First-principles data

bare, unpassivated (001) surface of the C54 polymorph of TiSi$_{2}$, surface Ti atom (bonded to 7 Si, and to O and N of the adsorbate; 0.1 Å above the adsorbate-free surface's top heavy atom) beside intact adsorbed N2O, θ = 0.64 nm⁻² by r2SCAN ΔSCF on r2SCAN+rVV10 geometries (remark: its lab check passed, but had no case like this; the thin slab distorts; the surface is metastable, as it has a lower form; at best metastable, as a reacted form is lower) → Ti 2p3/2 binding energy shift relative to the substrate peak 0.76 eV, initial-state contribution to the Ti 2p3/2 core-level shift relative to the substrate peak 0.95 eV, relaxation contribution to the Ti 2p3/2 chemical shift with respect to the substrate peak -0.19 eV
bare TiN(100), surface Ti atom (bonded to 5 N, and to Cl of the adsorbate; 0.1 Å above the adsorbate-free surface's top heavy atom; one of 2 alike) beside reacted Cl2 (split into 2 × Cl (on Ti)), coverage 0.86 per nm² by RPBE ΔSCF on r2SCAN+rVV10 geometries (remark: its lab check passed, but had no case like this; other products may be lower) → Ti 2p3/2 binding energy shift relative to the substrate peak 0.52 eV